Calculations on cubic PuScK2O6 (Fm-3m, cubic) with DFT-r2SCAN yield a distance to the convex hull of 0.0 meV atom⁻¹, an E_coh of 5.31 eV atom⁻¹, a ρ of 5.52 g cm⁻³ and a formation enthalpy with spin-orbit coupling of -2.777 eV atom⁻¹.
With r²SCAN+U, we obtain for MnCrSbF6 (C2/c) a distance to the convex hull of 306 meV atom⁻¹, a ρ of 3.88 g cm⁻³ and a formation enthalpy with spin-orbit coupling of -2.398 eV atom⁻¹.
With DFT-r2SCAN, we obtain for orthorhombic AlNi2 (Pnma, orthorhombic) an electric field gradient (EFG) Vzz at aluminum nuclei of -0.67 ×10²¹ V/m², an electric field gradient asymmetry η at the aluminum nucleus of 0.36, a magnitude of e²qQ/h at the Al site of 2.39 MHz and a highest NQR transition frequency for Al of 0.699 MHz.
With DFT-r2SCAN, we obtain for Ta2RhAu (P4mm) a N(EF) including spin-orbit coupling of 0.55 per eV per atom.
With DFT-r2SCAN, we obtain for triclinic Au5Ag2Ge2 (P-1, triclinic) a N(EF) including spin-orbit coupling of 0.21 per eV per atom.
Calculations on monoclinic C4H12Cl4Se2Te (P21/c, monoclinic) with r²SCAN+rVV10 yield an electric field gradient (EFG) Vzz at tellurium nuclei of -26.0 ×10²¹ V/m², an electric field gradient asymmetry η at the tellurium nucleus of 0.08, an electric field gradient (EFG) Vzz at selenium nuclei of -26.1 ×10²¹ V/m² and an electric field gradient asymmetry η at the selenium nucleus of 0.93.
Calculations on orthorhombic GaAu5Ca6 (Immm, orthorhombic) with DFT-r2SCAN yield a L* of 82, an a* value of 8, a CIELAB b* of 32 and a CIE 1976 a,b chroma of 33.
With DFT-HSE06, we obtain for orthorhombic PaI5Br (Imm2, orthorhombic) a calculated electronic band gap of 0.00 eV.
Calculations on orthorhombic CuSbF7 (Imma, orthorhombic) with DFT-r2SCAN yield a bulk modulus divided by modulus of rigidity of 1.66, a longitudinal speed of sound of 2.96 km/s, a shear wave velocity of 1.71 km/s, a vm of 1.90 km/s, a characteristic Debye temperature Θ of 226 K and a glass limit of κ_lat of 0.57 W/m·K.
With DFT-r2SCAN, we obtain for La2CoP (Amm2) a d ln μ/d ln V of the magnetic moment μ of 1.39 and a bulk modulus B of 54.4 GPa.
Calculations on SrRuSi3 (I4mm) with DFT-r2SCAN yield a density of electronic states at εF of 0.41 per eV per atom.
Calculations on KBa2NpS5 (Immm) with r²SCAN+rVV10 yield an a-axis electron effective mass of 1.1 m_e and an electron effective mass along c of 34 m_e.